Computed values

Formula & Space group & Theory & Result \\
\hline
C₁₈H₁₂CuN₆S₄ & P1̄ & r2SCAN+rVV10 & effective density of valence states at 300 K 2.9e+20 per cm³; distance to the next valence band of its spin 0.26 eV; distance to the valence top of the other spin 0.24 eV \\
Na4PuO4(OH)3·2H2O & P-1 & DFT (r2SCAN) & effective density of valence states at 300 K 2.1e+21 per cm³; distance to the next valence band of its spin 0.00 eV; distance to the valence top of the other spin 0.04 eV \\
LiUO₂(AsO₄)·4H₂O & P4/n & r2SCAN+rVV10 & effective density of valence states at 300 K 1.6e+21 per cm³; distance to the next valence band 0.00 eV \\
Pa2IBr8 & C2/m & r2SCAN+rVV10 & effective density of valence states at 300 K 8.1e+20 per cm³; distance to the next valence band of its spin 1.76 eV; distance to the valence top of the other spin 1.80 eV \\
Br6 K1 Rb1 U1 & P3̄1c & r2SCAN+U & effective density of valence states at 300 K 1.7e+21 per cm³; distance to the next valence band of its spin 0.00 eV; distance to the valence top of the other spin 0.81 eV \\
Br6 Cs2 Li1 Np1 & Fm3̄m & r2SCAN+rVV10 & effective density of valence states at 300 K 7.1e+20 per cm³; distance to the next valence band of its spin 0.00 eV; distance to the valence top of the other spin 1.97 eV \\
Gd3Fe5O12 & Ia-3d & r2SCAN+U & effective density of valence states at 300 K 1.3e+20 per cm³; distance to the next valence band of its spin 0.00 eV; distance to the valence top of the other spin 0.03 eV \\
Cl6 Rb1 Tl1 U1 & P3̄1c & r2SCAN+U & effective density of valence states at 300 K 3.8e+20 per cm³; distance to the next valence band of its spin 0.00 eV; distance to the valence top of the other spin 1.16 eV \\
C₁₄H₇N₄O₁₂Rb & P1̄ & r2SCAN+rVV10 & effective density of valence states at 300 K 1.3e+21 per cm³; distance to the next valence band 0.05 eV \\
Cl2 I1 Pu1 & Cmcm & r2SCAN+rVV10 & effective density of valence states at 300 K 1.8e+20 per cm³; distance to the next valence band of its spin 0.00 eV; distance to the valence top of the other spin 0.52 eV \\
F6 Mn1 Mo1 Tl1 & P3̄1c & r2SCAN+U & effective density of valence states at 300 K 1.7e+20 per cm³; distance to the next valence band of its spin 0.00 eV; distance to the valence top of the other spin 1.63 eV \\
Cl8 Cr1 Cs5 & Cmmm & r2SCAN+U+rVV10 & effective density of valence states at 300 K 6.9e+20 per cm³; distance to the next valence band of its spin 0.00 eV; distance to the valence top of the other spin 0.07 eV \\
Ba1 Be2 Cl8 Mn1 & R3̄ & r2SCAN+U & effective density of valence states at 300 K 2.8e+20 per cm³; distance to the next valence band of its spin 0.00 eV; distance to the valence top of the other spin 0.46 eV \\
Cr3Am(BO3)4 & C2 & r2SCAN+U & effective density of valence states at 300 K 3.3e+20 per cm³; distance to the next valence band of its spin 0.02 eV; distance to the valence top of the other spin 1.51 eV \\
Cr2 Fe1 K1 O9 & P2₁/m & r2SCAN+U & effective density of valence states at 300 K 2.9e+20 per cm³; distance to the next valence band of its spin 0.67 eV; distance to the valence top of the other spin 0.23 eV \\
Mn3(AsO4)2 & P21/c & r2SCAN+U & effective density of valence states at 300 K 2e+20 per cm³; distance to the next valence band of its spin 0.00 eV; distance to the valence top of the other spin 0.27 eV \\